First-principles data

With PBEsol, we obtain for Co3Al2GeO8 (Imm2) (-0.75% uniaxial strain along [100]) a maximum atom-resolved spin moment of 2.201 μB, a strain energy per atom of 0.304 meV/atom and a σ (uniaxial, tension positive) of -1.503 GPa. Calculations on MgZn4S4Se (R3m) with MACE-MPA-0 (machine-learned potential) yield an isotropic shear modulus μ (Hill approximation) of 27.37 GPa, an aggregate Young's modulus Y (VRH) of 71.80 GPa, a single-crystal elastic constant C11 of 103.2 GPa, a single-crystal elastic constant C12 of 49.63 GPa, a single-crystal elastic constant C13 of 37.06 GPa and a single-crystal elastic constant C33 of 118.7 GPa. With LDA, we obtain for PtPdSi2 (Pmn21) (-0.8% biaxial strain in the (001) plane) a computed band gap Eg of 0.00 eV. Calculations on TiIrPb (P-62m) (pressurized to 2 GPa) with LAK yield a computed band gap Eg of 0.00 eV. Calculations on MoSSe (P-6m2) (shear strain of +6.75% between the [11-20] and [1-100] directions) with LDA (remark: doubtful) yield a conduction-band effective mass of 0.64 m₀. Calculations on stephanite (Ag5SbS4) (-2% (010) biaxial strain) with PBEsol yield a strain energy per atom of 1.408 meV/atom and a direction-averaged in-plane stress σip (positive for tension) of -0.529 GPa. Calculations on LaYAl2O6 (I-42m) (+3% biaxial strain in the (001) plane) with HSE06@PBE yield a computed minimum direct energy gap of 5.673 eV. Calculations on HfSnSi2O8 (I-4m2) (-1.5% uniaxial strain along [001], other dimensions held) with PBEsol yield a mean nearest-neighbor separation of 1.713 Å, a distance from tin to the closest atom in its first coordination shell of 2.102 Å and a longest Sn bond length in the first coordination shell of 2.242 Å. Calculations on PtH4 (I4_1md) (+1% (001) biaxial strain) with PET-OMAD-S (machine-learned potential) yield a minimum optical phonon frequency ω_min at the Γ point (imaginary modes negative) of -161.2 cm^-1. Calculations on TaNbCo4 (F-43m) (uniaxial strain ∥ [001]: -2.4%) with PET-OMat-S (machine-learned potential) yield a strain energy per atom of 5.953 meV/atom and a σ (uniaxial, tension positive) of -6.271 GPa. With PBE, we obtain for Sn3C2Ge (I-4m2) (+1% uniaxial strain along [110]) a computed band gap Eg of 0.00 eV. With SevenNet-l3i5 (machine-learned potential), we obtain for LiMn3Fe2O8 (R3m) a volume of 11.1 A^3/atom. With PBE0, we obtain for tantalum(V) oxide (Pbam) ((001) in-plane biaxial strain of -3%, no out-of-plane cell relaxation) a computed band gap Eg of 5.18 eV. As measured, unstrained Ta2O5 (phase not stated) has a band gap of 3.9 eV. Calculations on Al4P2AsSb (Cm) with PBE yield a volume of 23.6 A^3/atom. With GFN1-xTB (tight binding), we obtain for GaAlP2 (P3m1) (uniaxial strain ∥ [0001]: +1.6%) (remark: without LO-TO splitting) a highest phonon wavenumber at q = 0 (without LO–TO splitting) of 366 cm^-1. Calculations on K2ZnZrSe4 (F-43m) with PBE yield a conduction-band effective mass of 0.49 m₀. With optB86b-vdW, we obtain for an isolated sheet of tantalum(IV) selenide a density of states within about 0.2 eV of the Fermi energy of 0.614 states/eV per atom. Calculations on TiSi2O6 (C2) with PBE yield a harmonic mean of the directional hole effective masses of 2.748 m₀. Calculations on K4I3Cl (Pm-3m) with PBE yield a conduction-band effective mass of 0.37 m₀. Calculations on In3GaSe2S2 (P3m1) ((0001) in-plane biaxial strain of +4.5%, no out-of-plane cell relaxation) with PET-MAD-S 1.6+D3(BJ) (machine-learned potential) yield a strain energy per atom of 32.07 meV/atom and a direction-averaged in-plane stress σip (positive for tension) of 3.913 GPa. With PBEsol, we obtain for Si5C4Ge (Imm2) (-1.5% biaxial strain in the (001) plane) a volume of 11.6 A^3/atom. Calculations on Y2BiO2 (I4/mmm) (-0.75% biaxial strain in the (001) plane) with LDA (remark: doubtful) yield a density of states within about 0.2 eV of the Fermi energy of 0.117 states/eV per atom. Calculations on lead zirconium oxide (Amm2) ((001) in-plane biaxial strain of +2.4%, no out-of-plane cell relaxation) with PBEsol yield a computed band gap Eg of 2.60 eV. Calculations on Mn2BiCl (P-6m2) with PBE yield a density of 6.176 g/cm^3, a mean nearest-neighbor separation of 2.847 Å, an a of 4.117 Å, a c-axis length of 6.489 Å and a mean distance between the bismuth site and the 6 closest atoms of 2.814 Å.